Simulation summary

Task: estimate the r2SCAN+rVV10 result for orthorhombic ordered SnSe0.5S0.5 in Pmc2_1.
Answer: mean electron mass 0.26 electron masses